With DFT (LDA), we obtain for the (0001) surface plane of dhcp cobalt (13.9 Å film) (remark: doubtful: it includes the strain energy of another functional's geometry) a surface energy of 2.68 J/m^2. In experiments on Co (phase not stated), the mean surface energy is 2.282 J/m² (high temperature, printed temperature unit doubtful).

Calculations on the (110) surface plane of zincblende gallium phosphide (5.8 Å film) with DFT-PBE yield a surface energy of 0.79 J/m^2. As measured, it has a surface energy of 1.9 J/m² (zinc-blende, (110) face).